Computed values

formula  symmetry  case  functional  remark  isotropic ²⁹Si hyperfine coupling a [MHz]  axial ²⁹Si hyperfine coupling b (A∥ = a + 2b) [MHz]
4H-silicon carbide  -  Al(Si)–Cl(C) center, 4H polytype, charge +1, spin 1/2, on the hexagonal site of C and the hexagonal site of Si, about Cs symmetry, nucleus: Si with 4 C at 1.88 to 1.90 Å and 1 Si at 2.62 Å, 2.62 Å from the atom with the most spin, mean of 2 alike  DD-PBE0 on HSE06 geometries  the isotropic part lacks core polarization  -26.3  -1.08
diamond cubic Si  Fd-3m  Au on Si's site next to interstitial Fe, charge +1, spin 1, about Cs symmetry, nucleus: Si with 4 Si at 2.34 to 2.36 Å, 5.93 Å from the atom with the most spin  PBEsol on HSE06 geometries  another electronic state than HSE06's; may be spin-contaminated; the isotropic part lacks core polarization  4.22  1.47